At the r2SCAN+rVV10 level, the reaction [C4H7O]* + Hf(MeCp)2Me(OMe) → Me* + [C4H7O]Hf(MeCp)2(OMe)* (Hf(MeCp)2Me(OMe) = methoxo(methyl)bis(methylcyclopentadienyl)hafnium) at a full inhibitor layer of butanal (bound by butanal → C4H7O* + ½ H2; 4.0 per nm²), less one molecule per cell, on clean tungsten (110) surface (1.48 nm² cell) (remark: not checked against measurements) shows a reaction energy (from the separated reactants to the adsorbed products) of -1.13 eV.
According to ωB97M-V//r2SCAN+rVV10, iPrOH adsorbed on hydroxylated monoclinic HfO2(-111), with 2.3 terminal OH and 2.3 bridging OH per nm² (coverage 0.76 per nm², intact) (remark: not checked against measurements) has an adsorption energy (negative if bound) of -1.57 eV.
At the r²SCAN level, a Ga atom (neighbours O at 1.83, 1.84 and 1.85 Å; H at 1.86 Å; nearest metal Ga at 2.92 Å; 1.81 Å from the defect) at an O vacancy holding one H (charge 0; as H on metal; the missing O was bonded to 3 Ga; nearest metals Ga at 1.8 Å, Ga at 1.9 Å, Ga at 2.3 Å, Ga at 2.9 Å and Ga at 3.3 Å) in amorphous Ga-Zn mixed oxide with a molar Ga-to-Zn ratio of 5:1 (remark: a learned potential made the glass; this form is never the stable one in HSE06) shows a net s spin on the atom (in its PAW sphere) of 0.032 electrons, a net p spin on the atom (in its PAW sphere) of 0.053 electrons and a net d spin on the atom (in its PAW sphere) of 0.016 electrons.
At the rev-vdW-DF2//r2SCAN+rVV10 level, the reaction HfCl4 → HfCl3* + Cl* at a full inhibitor layer of thiophene (bound by thiophene → C4H4S*; 2.5 per nm²), less one molecule per cell, on clean ruthenium (0001) surface (1.57 nm² cell) (remark: not checked against measurements) shows a reaction energy (from the separated reactants to the adsorbed products) of -2.10 eV.
At the harmonic transition-state theory on RPBE//rev-vdW-DF2 level, scission of CH3I* into CH3* and I* on the (011) face of IrSi terminated by Si (axes b < a < c) shows a log10 of the forward rate constant in s⁻¹ (200 °C) of 5.4, a log10 of the forward rate constant in s⁻¹ (300 °C) of 6.6, a log10 of the forward rate constant in s⁻¹ (400 °C) of 7.5, a log10 of the backward rate constant in s⁻¹ (300 °C, per site at unit coverages) of -8.7 and a log10 of the reaction probability per collision from the gas (300 °C) of -9.1.
According to HSE, C on B's site beside P on N's site in free-standing monolayer h-BN (remark: depends on the cell's size; a lower bound, as the guest's own compounds aren't counted; not checked against measurements) has a formation energy when neutral (B-rich, with C from graphite and P from black P) of 4.75 eV and a formation energy when neutral (N-rich, with C from graphite and P from black P) of 4.75 eV.
At the harmonic transition-state theory on optB88-vdW//rev-vdW-DF2 level, CHNH2* dissociation to NH2* and CH* on the Si termination of ZrSi2(021) (c < a < b setting) (remark: the same calculation in rev-vdW-DF2 missed its lab check on barriers) shows a log10 of the forward rate constant in s⁻¹ (200 °C) of 0.0, a log10 of the forward rate constant in s⁻¹ (300 °C) of 2.3, a log10 of the forward rate constant in s⁻¹ (400 °C) of 3.9 and a log10 of the backward rate constant in s⁻¹ (300 °C, per site at unit coverages) of -11.3.
At the HSE06-D3(BJ)//r2SCAN+rVV10 with a ωB97M-V cluster correction level, the etch step F(g) → F (on its neighbour Si), with the surface's Si-Si parted (the first reaction of F• near the Ge-Si back bond of (*Si)2GeF2; once the site has reacted with 1 F2; Ge in place of the reacting Si atom) on (2×1) Si(100) with F on every dimer atom, one each (1.18 nm² cell) (remark: not checked against measurements) shows a reaction energy (from the separated reactants to the product) of -3.06 eV.